First-principles data

## cubic ReO3 [Pm-3m], S substituting for O, 1 in 24
r²SCAN results
cell length a: 3.736 angstrom
avg. dopant–NN distance (2 neighbors): 2.259 angstrom
relative variation of the volume per atom: -0.836 %